First-principles data

When TaNbC2 (P4/mmm) is calculated with PBE (remark: doubtful: it includes the strain energy of another functional's geometry), the enthalpy of mixing ΔH$_{mix}$ from the Fm$\bar{3}$m end members TaC and NbC is -3.151 meV per atom.